Computed values

ZnMgSi₂O₆ [I222]
functional: HSE06
remark: doubtful: it includes the strain energy of another functional's geometry
formation energy referenced to the Ibam phases of ZnSiO₃ and MgSiO₃: -3.702 meV per atom